First-principles data

With r2SCAN, we obtain for Sb_Ni in dinickel silicide in Pnma (most favorable crystallographically distinct site) a QTAIM atomic charge q(Sb) of 0.28 e, a Sb magnetic moment of 0 Bohr magnetons, a V_rel of 14.3 Å^3, a minimum Sb-Ni distance of 2.50 angstrom and a minimum Sb-Si distance of 2.62 angstrom.